Simulation summary

[r²SCAN] ThTa2O7 in C2/m: Th-projected ⟨ω_ph⟩ = 119 cm^-1, Ta-projected ⟨ω_ph⟩ = 189 cm^-1, O-projected ⟨ω_ph⟩ = 448 cm^-1
[r2SCAN+rVV10 and r2SCAN] monoclinic Cu₂Al₂Te₃S in C2, No. 5 (remark: signs depend on the cell's orientation): piezoelectric modulus d34 = 1.6 pC/N, piezoelectric modulus d36 = -0.1 pC/N